Computed values

SnGeSi (space group Cm, No. 8) was studied in r²SCAN, where its Sn–neighbour distance averaged over the 4 closest atoms equals 2.654 angstrom.
Within GGA-PBEsol, SnPb2Si3Ge6 (space group Cm, No. 8) is found to have a Sn–neighbour distance averaged over the 4 closest atoms of 2.637 angstrom and a Pb–neighbour distance averaged over the 4 closest atoms of 2.663 angstrom.